Li<sub>4</sub>MgN<sub>2</sub> (#166) was studied in MS1, where its formation energy equals -0.40 eV/atom.

MgLi<sub>2</sub>SbS<sub>4</sub> (#121) was studied in PET-OMat-S (machine-learned potential), where its formation energy equals -0.89 eV/atom.